Computed values

Crystal	Space group	System	Functional	Remark	Result
Zn2AgBO4	I-42m, no. 121	-	MACE-MPA-0 (machine-learned potential)	-	elastic stiffness c44 68.08 GPa; Voigt-Reuss-Hill Poisson ratio ν_VRH 0.346; polycrystalline longitudinal sound velocity 5.946 km s⁻¹; v_t (polycrystal) 2.883 km s⁻¹; Debye temperature (elastic) 435.3 K
Mn3C2	R-3c, no. 167	-	PET-OMat-S (machine-learned potential)	-	Voigt–Reuss–Hill shear modulus 90.74 GPa; VRH Young's modulus 235.3 GPa; elastic stiffness c11 286.3 GPa; elastic stiffness c12 115.1 GPa; elastic stiffness c13 155.0 GPa; elastic stiffness c33 324.0 GPa
Ni2PdPtFe2	P4/mmm, no. 123	(110) surface plane, film 7.4 angstroms in thickness	DFT (r2SCAN)	-	γ_surf 2.05 J/m2
NiTa4P	P4/mcc, no. 124	(101) surface plane, film 3.8 angstroms in thickness	hybrid DFT (HSE06)	-	average DOS within approximately ±0.2 eV of the Fermi level 0.534 states/eV per atom
InZr5	Cmmm, no. 65	(010) surface plane, film 13.6 angstroms in thickness	HISS	-	electron work function 3.73 eV
Zr3TiO8	Cmmm	-	MACE-MPA-0 (machine-learned potential)	-	atomic volume 12.6 Å³/atom
Sn2Ge11Si3	Pm	-	vdW-DF3-opt2	-	enthalpy of formation 0.05 eV/atom
Ba2Se3	P-1, no. 2	(001) surface plane, film 6.5 angstroms in thickness	DFT (LDA)	-	electron affinity (EA) 2.57 eV
ordered In0.4Al0.6As0.8Sb0.2	I-4m2, no. 119	Sn substitutional on As (site 2 of 2), sublattice concentration 1/12	DFT (LDA)	-	calculated widest band gap in the vicinity of the Fermi level 0.271 eV; calculated highest occupied to lowest unoccupied eigenvalue gap 0.000 eV
Ga2AlAsS3	Cm	-	DFT-PBEsol	-	Debye temperature (elastic) 306.1 K
Al5Co2	P6_3/mmc, no. 194	Hg substitutional on Al (next to 6 Al and 6 Co), sublattice concentration 1/20	PET-OMat-S (machine-learned potential)	-	ΔE_sub 2.24 eV
AlAg4Au	Cmmm, no. 65	(100) surface plane, film 7.8 angstroms in thickness	HSE03	doubtful: it includes the strain energy of another functional's geometry	γ_surf 0.94 J/m2
Ba2PI	R-3m, no. 166	-	DFT-PBEsol	-	elastic stiffness c13 20.03 GPa; elastic stiffness c33 41.60 GPa; elastic stiffness c44 18.04 GPa; Voigt-Reuss-Hill Poisson ratio ν_VRH 0.273; polycrystalline longitudinal sound velocity 3.256 km s⁻¹; v_t (polycrystal) 1.819 km s⁻¹
PbZnYb	-	film, in (10-10) orientation,, thickness: approx. 8 Å	TM	4f levels left out	calculated VBM–CBM gap 0.00 eV
Ag4VHf5	Cmmm, no. 65	-	hybrid DFT (HSE06)	-	atomic volume 19.6 Å³/atom
ScInS3	Cmc21	sheet, 1 layer	HSE06+D3	-	ionization energy 7.22 eV
Al2Ga3InN6	Pmm2, no. 25	C substitutional on N (site 2 of 4), sublattice concentration 1/12	DFT (r2SCAN)	-	ΔE_sub 3.88 eV
Pd2Co5Fe	P3m1, no. 156	(11-20) surface plane, film 5.1 angstroms in thickness	hybrid DFT (HSE06)	-	calculated VBM–CBM gap 0.00 eV
Cr2W2CN3	P-6m2, no. 187	neutral C vacancy defect, pure-element reservoirs, 32-atom supercell	DFT-PBEsol	-	formation enthalpy 0.78 eV
Ti2CoCuAl4	R-3m	neutral Cu-on-Ti antisite, 32-atom cell, from the pure elements	DFT (r2SCAN)	-	formation enthalpy -1.58 eV
Cd4HgSeTe4	Cm	-	r2SCAN0	-	calculated VBM–CBM gap 1.66 eV
AlPd3	P4/mbm, no. 127	-	PET-OMat-S (machine-learned potential)	-	bulk modulus K 157 GPa
MoTaSi	-	film, in (010) orientation,, t_film ≈ 12 Å, surface ∥ parent {100}_tet	DFT-PBEsol	-	average DOS within approximately ±0.2 eV of the Fermi level 0.812 states/eV per atom
NiCaSi2	P6_3/mmc, no. 194	-	SevenNet-0 (machine-learned potential)	-	lowest Γ-point phonon frequency excluding acoustic modes (imaginary reported as negative) 62.78 cm-1
CoMn4Ti5	P4/mmm, no. 123	(110) surface plane, film 8.3 angstroms in thickness	r2SCAN+rVV10	doubtful: it includes the strain energy of another functional's geometry	γ_surf 2.31 J/m2
NbF4	I4/mmm, no. 139	isolated sheet, 1 monolayer	r2SCAN+D3(BJ)	-	enthalpy of formation -3.07 eV/atom
BSe	Fmm2, no. 42	isolated sheet, 1 monolayer	DFT (LDA)	doubtful	CBM effective mass 0.27 m_e
pyrochlore Lu2Ti2O7	Fd-3m	-	OFR2	-	calculated VBM–CBM gap 2.71 eV
SnIn2GeP4	Fmm2	neutral In-on-Sn antisite, 32-atom cell	DFT (LDA)	-	average DOS within approximately ±0.4 eV of the Fermi level 0.181 states/eV per atom
Sn3Ni2	P6_3/mmc, no. 194	-	PET-OMat-S (machine-learned potential)	-	enthalpy of formation -0.20 eV/atom
AuPt3	Pmmm, no. 47	(110) surface plane, film 11.4 angstroms in thickness	WC	-	average DOS within approximately ±0.2 eV of the Fermi level 1.605 states/eV per atom
RuY2F2	I4/mmm, no. 139	(100) surface plane, film 7.0 angstroms in thickness	vdW-DF-C09	-	average DOS within approximately ±0.2 eV of the Fermi level 0.184 states/eV per atom